Computed values

At the r2SCAN level, the Σ41 (540)[001] symmetric tilt grain boundary in rock-salt TiN (remark: a lower structure may exist) shows a minimum N-N distance of 2.65 Å, a nearest-neighbour N–Ti spacing (minimum) of 1.94 Å and a minimum Ti-Ti distance of 2.73 Å.
According to r2SCAN, the (10-12) twin boundary in WC-type TaN has a minimum N-N distance of 2.68 Å, a nearest-neighbour N–Ta spacing (minimum) of 2.04 Å and a minimum Ta-Ta distance of 2.87 Å.